First-principles data

compound	space group	system	method	remark	isotropic ⁸⁷Sr hyperfine coupling constant [MHz]	dipolar hyperfine coupling constant T of ⁸⁷Sr (A∥ = a_iso + 2T) [MHz]
wurtzite gallium(III) nitride	P63mc, hexagonal	point defect Sr(Ga), charge +1, spin 1, about Cs symmetry, nucleus: Sr with 5 N at 2.30 to 3.00 Å, part of the defect, 2.34 Å from the atom with the most spin	DD-PBE0 on HSE06 geometries	rough, as it's sensitive to the k-mesh; the isotropic part lacks core polarization	-14.0	-5.08
tetragonal SrTiO3	I4/mcm	Pt on Ti's site, charge +1, spin 1/2, about C1 symmetry, nucleus: Sr with 12 O at 2.64 to 2.86 Å, 3.38 Å from the atom with the most spin	DD-PBE0 on HSE06 geometries	some of the distortion may be the host's own; the isotropic part lacks core polarization	-0.95	-0.38
hexagonal lanthana	P-3m1, trigonal	F(O)-Sr(La) associate, charge +1, spin 1/2, on the O site with 6 La at a mean 2.73 Å, about C1 symmetry, nucleus: Sr with 6 O at 2.38 to 2.83 Å and 1 F at 2.82 Å, part of the defect, 2.83 Å from the atom with the most spin	PBEsol on HSE06 geometries	a lower, rearranged state exists; the isotropic part lacks core polarization	3.20	-0.53